DFT results

NbSi₂ in P6₂22, manganese diffusing by the vacancy mechanism, Nb-site substitutional–vacancy pair, vacancy also on the Nb site
functional: DFT-r2SCAN
Q_B(Mn, TS) from Bader charge analysis: 0.44 e
μ(Mn) at the transition state: 2.55 μ_B
relaxation volume at the saddle point: -2.5 Å^3
shortest Mn–Si separation in the transition-state geometry: 2.43 Å
shortest Mn–Nb separation in the transition-state geometry: 3.14 Å

Mn_i in amorphous HfO₂, in charge state +2, mean value across supercells
functional: DFT-r2SCAN
remark: a learned potential made the glass
Bader atomic charge of Mn at the migration starting point: 1.47 e
total spin magnetic moment at the initial NEB endpoint: 5 μ_B
closest-atom distance from Mn at the starting site for migration: 1.97 Å
distortion energy of the amorphous matrix in the initial state of migration: 1.81 eV